{"compound": "CaLaCu4", "space_group": "P6/mmm", "method": "r2SCAN meta-GGA", "theoretical density [g cm⁻³]": 5.97, "formation energy ΔEcp relative to the most competing phases [meV/atom]": 27, "E_coh per atom [eV per atom]": 3.72, "D(EF) [per eV per atom]": 0.60}
{"compound": "InAlS3", "space_group": "C2/m", "method": "r2SCAN meta-GGA", "theoretical density [g cm⁻³]": 3.64, "E_coh per atom [eV per atom]": 3.97}